HfTaB4 (P6/mmm) by DFT-r2SCAN => density 11.77 g/cm³, energy above competing phases 22 meV/atom, cohesive energy 7.39 eV/atom, states at Fermi level 0.21 per eV per atom
Y2GaPb5 (P4/mmm) by DFT-r2SCAN => density 9.79 g/cm³, energy above competing phases 66 meV/atom, cohesive energy 3.51 eV/atom, states at Fermi level 0.49 per eV per atom